At the r²SCAN level, H at the coincidence interface of Al(111) with Al2-terminated α-Al2O3(0001) (one solute per 0.83 nm² of interface, lattice-matched at 3:1 surface cells with a 30° twist, mismatch strain of 2.8% and 2.8% taken up by Al₂O₃) (remark: not checked against measurements; an idealized interface, with no sites tried inside the Al2O3; the interface's composition is only metastable) shows a segregation energy at the most stable site, relative to an interstitial site in bulk Al (negative = favorable segregation) of -0.73 eV.
At the RPBE level, Al (fcc) sigma-3 (112)[11̄0] symmetric tilt grain boundary containing O (areal solute density 1/0.78 nm⁻²) (remark: the same calculation in r2SCAN missed its lab check) shows a segregation energy at the most stable site, relative to an interstitial site in bulk Al (negative = favorable segregation) of -0.14 eV.
At the GGA-PBEsol level, H at the Al(111)/TiN(111) coincidence interface with Ti-terminated TiN (one solute per 0.90 nm² of interface, lattice-matched at 13:12 surface cells with a 16.1° twist, mismatch strain of -1.7% and -1.7% taken up by TiN) (remark: not checked against measurements; an idealized interface, with no sites tried inside the TiN) shows a segregation energy at the most stable site, relative to an interstitial site in bulk Al (negative = favorable segregation) of -0.65 eV.